DFT results

Within r2SCAN, Y₄HfIn₅ (space group P4/mmm) is found to have a largest spin moment within a sphere of 0.40 μB.

Within r²SCAN+rVV10, Hg₂MnTa₂Se₆ (space group C2/m) is found to have a volume of 26.2 Å³ per atom.

K(H₂S)(SH) (space group Cmc2₁) was studied in r²SCAN+rVV10, where its field gradient Vzz (K) equals 1.23 ×10²¹ V/m², its field gradient's asymmetry (K) equals 0.68, its quadrupole coupling size (K) equals 1.80 MHz and its highest NQR line (K) equals 0.965 MHz.

Within r2SCAN, Mg₂PdAg₅ (space group Pbam) is found to have a nearest neighbours (Mg–Pd) of 2.76 Å and a nearest neighbours (Ag–Ag) of 2.84 Å.

Within r²SCAN+U, BaCa₂VF₈ (space group P2/m) is found to have a formation energy of -3.83 eV per atom.

Pt₂AuZn₄ (space group Cmmm) was studied in r2SCAN, where its volume equals 15.8 Å³ per atom.

Cu₂Au₂Sn (space group P4/mbm) was studied in r2SCAN, where its mean Bader basin volume (Cu) equals 12.0 Å³, its mean Bader basin volume (Au) equals 19.8 Å³ and its mean Bader basin volume (Sn) equals 20.1 Å³.

MgCo2Cl6 (space group C2/m) was studied in r²SCAN+U+rVV10, where its electron mass within layers equals 21 m_e, its electron density of states mass equals 23 m_e, its effective density of conduction states at 300 K equals 2.8e+21 per cm³, its distance to the next conduction band of its spin equals 0.00 eV, its hole mass equals 5.2 m_e and its hole mass within layers equals 3.8 m_e.

Within r2SCAN, CsCl-type MnNi is found to have a net magnetic moment of 2.40 μB per atom.

Within r2SCAN, Sr₂Au₄Ga₃Bi (space group P4̄m2) is found to have a states at the Fermi level of 0.44 per eV per atom.

Sr₃Pt₂Si₂ (space group Immm) was studied in r2SCAN, where its interband ε2 (3 eV) equals 6.0 and its interband ε2 (5 eV) equals 4.3.

Within r2SCAN, Mg2Ga3CrS8 (space group R-3m) is found to have an elastic constant (C11) of 143 GPa, an elastic constant (C12) of 59.4 GPa, an elastic constant (C13) of 48.3 GPa, an elastic constant (C33) of 155 GPa, an elastic constant (C44) of 30.1 GPa and an elastic constant (C14) of 17.5 GPa.